Calculated properties

crystal	space group	system	theory	remark	result
reaction Cu(hfac)(cod)* → Cu(cyclo[CCH2CH2CHCHCH2CH2CH])(hfac)* + H* on Al-terminated θ-CuAl2(001) precovered with 1.6 hfac per nm²	-	1.83 nm² cell, cod: 1,5-cyclooctadiene, hfac: hexafluoroacetylacetonate	harmonic transition-state theory on r2SCAN+rVV10//rev-vdW-DF2	the same calculation in rev-vdW-DF2 missed its lab check on clean surfaces' barriers; the barrier may be far too high, as the path may not begin at the reactant's lowest pose; the surface itself rearranges; the layer rearranges into a higher form than its reference, and a lower one may exist; may be too fast, as any rise to the separated fragments isn't counted	log₁₀ of the reaction probability per gas-surface collision at 300 °C, without blocking by the layer 0.0
the gas-phase protolysis Rh(OH)Cl2 + H2O → Rh(OH)2Cl + HCl	-	-	PW6B95-D3(BJ)//ωB97X-D3(BJ)	the same calculation in ωB97M-V missed its lab check on transition metals' reaction enthalpies; a ground state's spin is unsure	enthalpy of reaction at 298 K 47.2 kJ mol⁻¹
cubic zinc sulphide	-	zinc vacancy, M$_{tot}$ = 0 μ_B at q = 0, M$_{tot}$ = 1 μ_B at q = -1	DD-r2SCAN	one charge is never the lowest (negative U); such values missed their lab check	vertical emission energy for radiative capture of an electron by the defect in charge state 0 0.28 eV; vertical photoionization energy for hole emission from charge state 0 3.65 eV
aqueous [Sn(SO4)2]²⁻	-	distorted pyramidal, with the ion at the apex, singlet, ligand bound by 4 sulfuryl O; ligand, in any protonation state: sulfate	ωB97M-V/SMD//B3LYP-D4 with no outer waters	-	Sn IAO atomic charge 1.15 e; mean IAO partial charge per coordinated SO$_{4}$ -1.57 e
hydroxylated (101) surface of α-cristobalite SiO$_{2}$, 4.9 OH nm⁻², all single silanols	-	reaction O-Ni(C5H5)* + HCOOH → O-Ni(O2CH)* + CpH (co-reactant's ligand exchange; following O-H* + NiCp2 → O-Ni(C5H5)* + CpH; the grafted Ni is bonded to one O of the surface), A = 1.63 nm² per surface cell	RPBE//r2SCAN+rVV10	r2SCAN+rVV10 missed its lab check on barriers; a barrierless path may exist; a higher saddle may lie on the way; a spin crossing wasn't calculated; the path ends above the lowest product, and the step's own rise may be far lower	overall energy barrier including desorption (largest rise from any state to a later one) 0.86 eV
NiSi	Pnma	free-standing 3 nm thick (010) film, 18 atomic layers, with 3.5 N atoms/nm² adsorbed in an ordered layer on the top face, 300 K, current along [001]	RPBE on rescaled r2SCAN geometries	not checked against measurements	Sharvin conductance per unit width 13.3 G₀/nm; ballistic conductance per unit cross-sectional area 0.338 ×10¹⁵ S/m²; area-normalized ballistic conductance relative to bulk 0.689; bulk-normalized conductivity (CRTA, same τ as bulk) 0.462; G$_{bal}$/G$_{bal}$,clean along the same crystal direction 0.858
Si dangling bond (three O back bonds) near the SiO$_{2}$/Si(001) interface (model 4)	-	3.3 Å into the amorphous SiO2 from interface 1, total charge 0, reaction: Si• + HF → Si-F + H	HISS	one path at one site in one model; the released atom ends up bonded, not free; the reactants have a lower arrangement; not checked against measurements	activation energy of the forward reaction 0.88 eV
amorphous InZnO_x (In/Zn = 1/2)	-	O atom (bonded to 3 In and 1 Zn; to 2 In and 2 Zn without the defect; 1.91 Å from the defect) at an O vacancy holding two H (charge +2; as one H on metal and a hydroxyl; the missing O was bonded to 1 In and 3 Zn; nearest metals Zn at 1.7 Å, In at 1.9 Å, Zn at 2.2 Å, Zn at 2.7 Å and In at 3.3 Å)	HSE06 on r2SCAN geometries	such values missed their lab check; a learned potential made the glass	¹⁷O C_Q 2.90 MHz